Computed values

When Ru-doped Σ7 (321)[1̄11] symmetric tilt grain boundary in fcc Ir (Γ = 1/0.83 atoms/nm²) is calculated with r2SCAN (remark: this method missed its lab check), the minimum segregation energy over all sites, relative to a substitutional site in bulk Ir (negative if bound) is -0.03 eV.
When F at the Ir/TaN coincidence phase boundary, (111) plane of Ir against the N-terminated (0001) plane of WC-type TaN (preferred interstitial site, one solute in every 1.02 nm², 16:13 surface cells coincident, 13.9° twist, TaN lattice strained by 2.7% and 2.7%) is calculated with r2SCAN (remark: not checked against measurements; an idealized interface, with no sites tried inside the TaN), the segregation energy relative to a substitutional site in bulk Ir (negative = favorable segregation) is -3.03 eV.
When Mg segregant at the coincidence interface between Ir(111) and β-Si₃N₄(0001) (one solute atom per 1.60 nm², with Si₃N₄ strained 3.2% and 3.2% to fit a 25:3 surface-cell match at 30° rotation) is calculated with RPBE (remark: not checked against measurements; an idealized interface, with no sites tried inside the Si3N4), the minimum segregation energy over all sites, relative to a substitutional site in bulk Ir (negative if bound) is -1.28 eV.
When Ti at the Ir/α-Al₂O₃ coincidence phase boundary, (111) plane of Ir against the Al-terminated (0001) plane of α-Al₂O₃ (one solute atom per 0.77 nm², with Al₂O₃ strained -1.1% and -1.1% to fit a 3:1 surface-cell match at 30° rotation) is calculated with PBEsol (remark: not checked against measurements; an idealized interface, with no sites tried inside the Al2O3; the cell's two interfaces act on each other across the thin layer), the minimum segregation energy over all sites, relative to a substitutional site in bulk Ir (negative if bound) is -0.54 eV.